Simulation summary

Crystal, Case, Functional, Remark, Result
amorphous HfO2 with 6.7 OH per nm², "reaction [C6H5S]* + Hf(NMe2)4 → NMe2* + [C6H5S]Hf(NMe2)3 (Hf(NMe2)4 = tetrakis(dimethylamido)hafnium) at a full inhibitor layer of benzenethiol (bound by PhSH + OH* → C6H5S* + H2O; 4.2 per nm²), less one molecule per cell,, 1.19 nm² cell", ωB97M-V//r²SCAN+rVV10, "not checked against measurements; from a constrained structure, not a true saddle; one patch of a glass that a learned potential made; the true top may be higher", transition-state energy relative to the separated reactants -0.90 eV; reaction barrier from the adsorbed state 0.17 eV
tetragonal-phase (P4mm) KNbO3(001) with SrO-terminated SrMoO3(001) top and bottom contacts shorted together, "17 cation planes thick, ending in NbO2, cubic perovskite SrMoO3 strained to fit the film, abrupt single-domain model, at the interface that the polarization points away from", r²SCAN+rVV10, not checked against measurements, areal number density of film Nb to electrode Sr contacts 25.4 per nm²; shortest contact distance between film Nb and electrode Sr atoms 3.47 Å; mean contact distance between the film's niobium and the electrode's strontium atoms 3.47 Å; areal number density of film K to electrode Sr contacts 6.3 per nm²; shortest contact distance between film K and electrode Sr atoms 4.04 Å; mean contact distance between the film's potassium and the electrode's strontium atoms 4.04 Å